compound	symmetry	system	theory	result
Sn3TeSe5	R3	-1.5% biaxial strain in the (0001) plane	r2SCAN+rVV10	energy relative to the unstrained cell 4.847 meV/atom; mean in-plane stress, positive in tension -1.937 GPa
Cs₂Li₂SeTe	P4mm, #99	-	DFT-PBEsol	energy of formation -1.13 eV/atom
TaMo₃Se₇Te	P3m1, #156	at p = 4.5 GPa	optB88-vdW	density of states within about 0.4 eV of the Fermi level 0.248 states/eV per atom
W₂IrCo	I4/mmm, #139	-	AM05	density of states within about 0.2 eV of the Fermi level 0.503 states/eV per atom; mean Fermi velocity 6.237 10⁵ m/s
Ta₂Ti₂GeSi	P4mm, #99	-	PET-OMat-S (machine-learned potential)	elastic constant C44 85.36 GPa; Poisson's ratio (Hill average) 0.291; longitudinal speed of sound in a polycrystal 5.294 km/s; transverse speed of sound in a polycrystal 2.876 km/s; elastic Debye temperature 378.9 K
MgZn₅Se₆	Pmm2, #25	-	PET-OMAD-S+D3(BJ) (machine-learned potential)	volume 22.2 Å³/atom
Cu₃SbTe₄	P4̄3m, #215	-	DFT-HSE06	density of states within about 0.4 eV of the Fermi level 0.210 states/eV per atom
NbVC	Cmmm, #65	-	DFT-PBEsol	volume 12.4 Å³/atom